Calculated properties

crystal  symmetry  system  method  remark  result
GaAs  F-43m  full screw dislocation, Burgers vector 1/2⟨110⟩, line along ⟨110⟩, core structure: glide set, reconstructed with a double period, dipole array with cores 20 Å apart  r²SCAN  the same calculation in HSE06 missed its lab check  highest filled level above the bulk valence band (with a bulk gap of 0.96 eV) 0.14 eV; lowest empty level above the bulk valence band (with a bulk gap of 0.96 eV) 0.79 eV
GaP  F-43m  full screw dislocation, Burgers vector 1/2⟨110⟩, line along ⟨110⟩, lowest core structure found, dipole array with cores 19 Å apart  HSE06 on r2SCAN geometries  this method missed its lab check  highest filled level above the bulk valence band (with a bulk gap of 2.23 eV) 0.16 eV